First-principles data

compound & case & functional & remark & shortest bond from adsorbate Cl to surface Al [Å] \\
\hline
atomic Cl adsorbed on Al/Ir-terminated IrAl(110) precovered with 7.8 Cl per nm² & 1.02 nm² cell & rev-vdW-DF2 & the layer rearranges into a higher form than its reference, and a lower one may exist & 2.15 \\